According to DFT-PBEsol, a neutral C interstitial in hexagonal TlMo3Te3 in P6_3/m (28-atom supercell, referenced to the pure elements) has a defect formation energy of 2.1 eV.